Calculated properties

## Ti$_{9}$Bi$_{4}$O$_{18}$ (P$\bar{1}$)
DFT-PBEsol results
bulk modulus: 36 GPa

## HfCeCaPN$_{5}$ (Fmmm)
DFT-HSE06 results
calculated smallest valence-to-conduction band separation at the same k-point: 1.95 eV
calculated E$_{g}$ (with SOC): 1.81 eV

## Ba16CuAl6NbSb8S40 (P1)
HSEsol results
E$_{form}$: -1.53 eV atom⁻¹

## Mn$_{5}$Pb$_{2}$O$_{12}$ (P$\bar{1}$)
r2SCAN+rVV10 results
E$_{form}$: -1.91 eV atom⁻¹

## Al$_{2}$Si$_{2}$O$_{7}$ (P$\bar{1}$)
DFT-r2SCAN results
E$_{form}$: -3.12 eV atom⁻¹
expt.: Al2Si2O7 (phase not stated): formation enthalpy -767.5 kcal/mol (298 K)

## Li$_{2}$S$_{2}$O$_{7}$ (Pnma)
DFT-r2SCAN results
E$_{form}$: -1.77 eV atom⁻¹

## Bi$_{2}$NiY$_{2}$ (R3m)
HSE06+D3 results
E$_{form}$: -1.02 eV atom⁻¹

## Ti$_{5}$Tl$_{2}$O$_{11}$ (P2$_{1}$/m)
r2SCAN+U results
net magnetic moment μ: 0.00 μB per atom